## Sc3MgPt4 (P4/mmm)
r2SCAN results
average Bader volume of Sc: 9.9 Å^3
average Bader volume of Mg: 5.5 Å^3
average Bader volume of Pt: 25.6 Å^3